Computed values

TiO2 in the anatase structure with Ti-site substitution of 1 Hf per 8 f.u., equilibrium P-42m lattice, parent anatase cell axes ordered so that a ≤ b by DFT-PBEsol (remark: the same calculation in PBEsol on the r2SCAN+rVV10 structure missed its lab check) => ε∞ along a 6.49, relative permittivity at optical frequencies for E ∥ b 6.49, clamped-ion dielectric constant in the c direction 5.90
(Al, Cl) co-doped anatase TiO2 (2 Al_Ti + 2 Cl_O in 8 f.u.), lowest-energy configuration found, relaxed to zero stress, space group P-1, parent anatase axes with a ≤ b by DFT (LDA) (remark: the same calculation in PBEsol on the r2SCAN+rVV10 structure missed its lab check) => ε∞ along a 5.21, relative permittivity at optical frequencies for E ∥ b 5.26, clamped-ion dielectric constant in the c direction 4.81